Computed values

compound & symmetry & theory & result \\
\hline
Nb$_{6}$O$_{16}$Sr & #38 & r2SCANh & clamped-ion dielectric permittivity ε(∞) 5.32; wavenumber of the lowest optical phonon at the Γ point -215 cm-1; maximum phonon frequency ω$_{max}$ at Γ (with NAC) 964 cm-1 \\
Ba$_{5}$In$_{4}$Sb$_{6}$ & #59 & r²SCAN & clamped-ion dielectric permittivity ε(∞) 12.24 \\
LuGaO3 & P63cm & r²SCAN & clamped-ion dielectric permittivity ε(∞) 3.97; wavenumber of the lowest optical phonon at the Γ point 76 cm-1; maximum phonon frequency ω$_{max}$ at Γ (with NAC) 715 cm-1 \\
AlCdSbTe & #31 & HSE06 & clamped-ion dielectric permittivity ε(∞) 8.55; wavenumber of the lowest optical phonon at the Γ point 36 cm-1; maximum phonon frequency ω$_{max}$ at Γ (with NAC) 330 cm-1 \\
CoAl3O6 & R3 & r²SCAN & clamped-ion dielectric permittivity ε(∞) 4.14; wavenumber of the lowest optical phonon at the Γ point 312 cm-1; maximum phonon frequency ω$_{max}$ at Γ (with NAC) 839 cm-1; mean polar phonon frequency 495 cm-1 \\
GeO$_{5}$SnSr & #2 & r²SCAN & clamped-ion dielectric permittivity ε(∞) 3.47; wavenumber of the lowest optical phonon at the Γ point 61 cm-1; maximum phonon frequency ω$_{max}$ at Γ (with NAC) 835 cm-1; lowest IR-active phonon frequency 71 cm-1; zero-frequency birefringence 0.558 \\
tetragonal spinel Cr$_{2}$CuO$_{4}$ & - & HSE06 & clamped-ion dielectric permittivity ε(∞) 5.13; wavenumber of the lowest optical phonon at the Γ point 97 cm-1; maximum phonon frequency ω$_{max}$ at Γ (with NAC) 704 cm-1; zero-frequency birefringence 1.388; lowest IR-active phonon frequency 97 cm-1 \\
O$_{4}$Sn$_{3}$ & #135 & r²SCAN & clamped-ion dielectric permittivity ε(∞) 5.15; wavenumber of the lowest optical phonon at the Γ point 53 cm-1; maximum phonon frequency ω$_{max}$ at Γ (with NAC) 622 cm-1; mean polar phonon frequency 177 cm-1 \\